{"formula": "Cd3In2O6 (cadmium indium oxide)", "sg": "R3m", "case": "Mg incorporated on the In sublattice (Mg_In) (5-fold site), 1 in every 6 substituted", "xc": "DSH", "computed max. energy gap near EF [eV]": 1.137, "computed HOMO-LUMO energy gap ΔEHL [eV]": 0.000}
{"formula": "Cu3AsS4", "sg": "P-43m", "xc": "HSE12s", "remark": "doubtful: the average over energy may be far from the value at the Fermi level itself, and can even change the other way", "D(E) averaged from about 0.4 eV below to about 0.4 eV above EF [states/eV per atom]": 0.073}
{"formula": "Al5GaPAs2Sb3", "sg": "Cm", "xc": "HSE", "crystallographic density Dx [g/cc]": 4.082, "average nearest-neighbor distance ⟨dNN⟩ [Å]": 2.481, "lattice constant a [Å]": 13.79, "b-axis lattice constant [Å]": 4.161, "unit cell dimension c [Å]": 11.76, "lattice parameter β (conventional cell) [degrees]": 115.2}
{"formula": "Sc2InN3 (scandium indium nitride)", "sg": "P2/m", "case": "Hg incorporated on the In sublattice (Hg_In), 1 in every 4 substituted", "xc": "PET-OMat-S+D3(BJ) (machine-learned potential)", "ΔE_sub [eV]": 3.10}